We ran r²SCAN+rVV10 with HSE06 band edges on interstitial B in AlSb (F-43m) (remark: a charge may not be stable; a lower state may be missing) and found that its lowest stable charge is -2 e.

We ran r²SCAN with HSE06 band edges on a Nb atom occupying a Zn lattice site in MgZn3Se4 (P-43m, cubic) (alloy with an ordered atomic arrangement) and found that its lowest stable charge is 0.00 e.

We ran DFT-HSE06 on a Mn atom occupying a Ga lattice site in Ga3AlP4 (P-43m, cubic) (alloy with an ordered atomic arrangement) (remark: this method missed its lab check) and found that its lowest stable charge is -1 e.

When a Ni atom occupying an As lattice site in monoclinic arsenic(III) telluride (Wyckoff position 4i, 6-fold coordinated by Te, average bond length 2.88 Å) is calculated with DFT-HSE06 (remark: this method missed its lab check), the lowest stable charge is -1 e.

We ran DD-RSH-CAM on Au on Ca's site in CaF2 (Fm-3m) (remark: a further charge may be stable; this method missed its lab check) and found that its lowest stable charge is -4 e.

We ran DFT-HSE06 on Nb on Si's site in HfSiO4 (I41/amd) (remark: a further charge may be stable; the carriers may be the host's own; a charge may not be stable; this method missed its lab check) and found that its lowest stable charge is -5 e.

When Fe on Mo's site in 2H-MoSe2 (P63/mmc) is calculated with DFT-HSE06 (remark: a charge may not be stable; this method missed its lab check), the lowest stable charge is -4 e.

When Cr in an interstitial position in Al8SbAs7 (F-43m, cubic) (alloy with an ordered atomic arrangement) is calculated with DFT-HSE06 (remark: a lower state may be missing; a further charge may be stable; this method missed its lab check), the lowest stable charge is 0.00 e.